Computed values

AuCrF3 (Pmmn, orthorhombic)
functional: r²SCAN+U
crystallographic density Dx: 7.46 g/cm³
energy above the convex hull of competing phases: 91 meV/atom
D(EF): 0.10 per eV per atom

HfGe5 (Cmcm, orthorhombic), without spin polarization
functional: r2SCAN meta-GGA
crystallographic density Dx: 7.31 g/cm³
cohesive energy: 4.38 eV/atom
D(EF): 0.181 per eV per atom

MoMn2Co3B3 (Pmma)
functional: r2SCAN meta-GGA
crystallographic density Dx: 7.85 g/cm³
energy above the convex hull of competing phases: 48 meV/atom
cohesive energy: 5.31 eV/atom
D(EF): 0.36 per eV per atom

TiVNO7 (Pna21, orthorhombic)
functional: r²SCAN+rVV10
crystallographic density Dx: 3.04 g/cm³
energy above the convex hull of competing phases: 75 meV/atom
cohesive energy: 5.36 eV/atom

YCoMnF7 (P21/c, monoclinic)
functional: r²SCAN+U
crystallographic density Dx: 4.48 g/cm³
energy above the convex hull of competing phases: 15 meV/atom

CoRh3O6 (C2)
functional: r²SCAN+U
crystallographic density Dx: 7.38 g/cm³
energy above the convex hull of competing phases: 46 meV/atom
D(EF): 0.37 per eV per atom

NiPd6Cu7 (R-3)
functional: r2SCAN meta-GGA
crystallographic density Dx: 10.45 g/cm³
energy above the convex hull of competing phases: 33 meV/atom
cohesive energy: 4.12 eV/atom
D(EF): 0.46 per eV per atom

BaGeO2 (P-1)
functional: r2SCAN meta-GGA
crystallographic density Dx: 5.44 g/cm³
energy above the convex hull of competing phases: 78 meV/atom
cohesive energy: 5.20 eV/atom